BaSrTa2O6 in P4/mmm, N substituting for O (site 1 of 3), 1 in 24 / r2SCAN+D3(BJ) / density of states within about 0.4 eV of the Fermi level 0.225 states/eV per atom
InGaSe2 in #123 / r2SCAN / density of states within about 0.4 eV of the Fermi level 0.357 states/eV per atom
L12 ScPt3 in #221, Li substituting for Pt, 8.33% Li / r2SCAN (remark: doubtful) / density of states within about 0.4 eV of the Fermi level 0.453 states/eV per atom
Zr3PtS4Te4 in #6, Br substituting for S (site 1 of 4), 1 in 8 / LDA / density of states within about 0.4 eV of the Fermi level 0.265 states/eV per atom
FeB-type lanthanum monosilicide / LDA / density of states within about 0.4 eV of the Fermi level 0.777 states/eV per atom
Si4Ge3C in #215, neutral C vacancy, 64-atom cell / GFN1-xTB (tight binding) / density of states within about 0.4 eV of the Fermi level 0.289 states/eV per atom
NbMoS4 in #51 / LDA (remark: doubtful) / density of states within about 0.4 eV of the Fermi level 0.454 states/eV per atom
Ti2TaWN4 in P3m1 / WC / density of states within about 0.4 eV of the Fermi level 0.401 states/eV per atom
Sn2PbSi in #25, In substituting for Sn (next to 2 Pb and 2 Sn), 6.25% In / PBEsol+D3(BJ) / density of states within about 0.4 eV of the Fermi level 0.199 states/eV per atom
Al2NP in #166, neutral Al vacancy, 28-atom cell / TPSS / density of states within about 0.4 eV of the Fermi level 0.129 states/eV per atom
Hf2TiVN4 in #65 / PBEsol / density of states within about 0.4 eV of the Fermi level 0.448 states/eV per atom / spin polarisation near the Fermi level 1.90 % / largest spin moment on one atom 1.086 μB
vanadium diselenide, Nb substituting for vanadium in a sheet, under +1.5% of biaxial strain in its plane, 25% Nb / r2SCAN (remark: not the ground state) / density of states within about 0.4 eV of the Fermi level 0.439 states/eV per atom / spin polarisation near the Fermi level 33.69 %
Pt4Se5Te3 in P3m1 / r2SCAN+D3(BJ) / density of states within about 0.4 eV of the Fermi level 0.282 states/eV per atom
LaPd2Sb2 in P4/nmm, Pb substituting for Sb (5-fold site), 25% Pb / PBEsol / density of states within about 0.4 eV of the Fermi level 0.456 states/eV per atom
NbW2Mo3C6 in P3m1, B substituting for C (site 2 of 6), 16.7% B / LDA / density of states within about 0.4 eV of the Fermi level 0.373 states/eV per atom
HfZr4C2N3 in Cm, B substituting for C (next to 3 Hf and 3 Zr), 1 in 6 / PBE+rVV10L / density of states within about 0.4 eV of the Fermi level 0.263 states/eV per atom